Computed values

V64AuSi31C32 [P-6m2], no spin by r2SCAN -> density 5.45 g/cm³, cohesive energy 5.98 eV/atom, states at Fermi level 0.494 per eV per atom
Ge2As2Se5 [P-3m1] by the study of doping limits (r2SCAN+rVV10, against HSE06's band edges) -> n-type doping limit below the conduction-band bottom 1.13 eV, p-type doping limit above the valence-band top 0.20 eV
Pr2Ir3Al9 [Cmcm] by r2SCAN -> density 7.59 g/cm³, energy above competing phases -114 meV/atom, states at Fermi level 0.33 per eV per atom
Bi16O25 [I-42m] by r2SCAN -> density 9.10 g/cm³, energy above competing phases 45 meV/atom, cohesive energy 3.84 eV/atom